crystal  symmetry  method  CBM effective mass [m0]
Ba2O2SnTe2  P2_1/m  r2SCAN  0.78